Calculated properties

According to M08-SO, Mg2Zn3S5 (Imm2) has a calculated bandgap energy of 5.34 eV.

At the GGA-PBEsol level, NbCo5 (Cmmm) (lattice parameters set to NbIr5 values) shows a calculated bandgap energy of 0.00 eV.

At the rVV10 level, Sn2TaSe4Te2 (C2/m) shows an atomic volume of 28.3 Å^3/atom.

According to SevenNet-l3i5 (machine-learned potential), Li2BaSrSb2 (P-4m2) (remark: without LO-TO splitting) has a highest optical phonon frequency at Γ of 268 cm-1.

At the SevenNet-0 (machine-learned potential) level, Lu2RuAgC (P4/mmm) shows a bulk modulus B of 115 GPa.

According to r²SCAN, MoIr (P4/mmm) has a unit-cell parameter a of 2.753 Å, a length of lattice vector c of 3.907 Å, a ρ_calc of 16.16 g/cc and an average nearest-neighbor distance ⟨dNN⟩ of 2.753 Å.

At the LDA level, Co2PdSn4 (R-3m) shows a calculated bandgap energy of 0.00 eV.

At the EV93 level, MgCdZnMoO6 (R3) (remark: doubtful) shows an electron effective mass of 1.65 m_e.

According to vdW-DF-cx, ScSb3Se2Te4 (R3m) has a harmonic mean of the directional hole effective masses of 0.198 m_e.

At the PET-MAD-S 1.6 (machine-learned potential) level, In2Ga2S2TeSe (Pm) (remark: doubtful: it relaxed to a cell whose proportions differ from the given one's by over 8%) shows a formation energy from the elements of -0.57 eV/atom.

According to r²SCAN, ThCdNAs (R-3m) has a harmonic mean of the directional hole effective masses of 0.496 m_e.

At the r²SCAN+D3(BJ) level, YScNb2O8 (P2) shows a highest zone-center phonon frequency of the computed cell of 817.0 cm-1.